Calculations on CsRbNa₄B₂O₆ (space group Pmm2, no. 25) with DFT-PBE yield a mean interatomic distance between rubidium and its 24 nearest neighbouring atoms of 3.359 Å.